[r2SCAN+U] Lu₃BiMo₂O₁₂ in P2/c, (013) slab (remark: may be polar): E_surf = 0.9 J/m2
[r2SCAN+rVV10] lithium aluminum selenide in P4̄m2: formation energy from the elements = -1.2 eV atom⁻¹
[r2SCAN+rVV10] CsGe₂Br₅ in P1, (111̄) slab: E_surf = 0.2 J/m2
[HSE06] LiZr2RhIrCuSn2 in P-4m2: theoretical band gap E_g = 0.3 eV
[r2SCAN] SnGe₃O₈ in Immm: largest eigenvalue of κ_lat (r2SCAN, phonon BTE, T = 300 K) = 29.41 W/m·K
[r2SCAN] Sc₂GeN in P6₃/mmc, (202̄1) slab: E_surf = 1.4 J/m2
[Boltzmann equation in r2SCAN] CuB₄As₃S₂ in I4̄m2, temperature: 300: Tr(κ_L)/3 at 300 K from DFT (r2SCAN) and the Boltzmann transport equation = 25.66 W/m·K, lattice thermal conductivity along the least conductive direction at 300 K (r2SCAN) = 11.64 W/m·K, lattice thermal conductivity anisotropy κ_max/κ_min at 300 K (r2SCAN) = 2.8, mean fractional phonon linewidth ⟨Γ/ω⟩ at T = 300 K from r²SCAN = 0.8 %, coherence fraction κ_C/(κ_P + κ_C) at 300 K from r2SCAN BTE calculations = 0.78 %
[r2SCAN] LaNdRhIrO₆ in R3: bulk modulus B_0 = 198 GPa
[r2SCAN] Sc₂Ge₂SeS₄ in P3̄m1, (0001) slab: E_surf = 0.0 J/m2
[r2SCAN+rVV10] Li₂GeSe₃ in Cmc2₁: volume per atom = 23 Å^3/atom
[r2SCAN+rVV10] LiCu₂InS₄ in I4̄: formation energy from the elements = -0.6 eV atom⁻¹
[r2SCAN+U+rVV10] Cu(BF4)F in C2/m (remark: the magnetic order is undecided): net magnetic moment μ = 0.1 μB/atom
[PBEsol] Zr₅CoSb₃ in P6₃/mcm, (101̄0) slab, no spin: E_surf = 1.2 J/m2
[Boltzmann transport with scattering in proportion to the density of states (r2SCAN's bands fitted to HSE06's, with spin-orbit coupling)] calcium peroxide in Cmce, temperature: 600, bands: hse06, doping: 21: S (n-type, 10²¹ cm⁻³, 600 K, 1/τ ∝ DOS) = -104 uV/K, thermopower at 600 K for hole doping of 10²¹ cm⁻³ in the DOS scattering model = 97 uV/K
[HSE06] L21 Fe₂TiGe, temperature: 300: c-axis κ_l at T = 300 K obtained by solving the BTE at the HSE06 level = 49.31 W/m·K
[TASK] NaLiB₂C₂ in P6̄m2: theoretical TASK lowest direct band gap minus fundamental band gap = 0.00 eV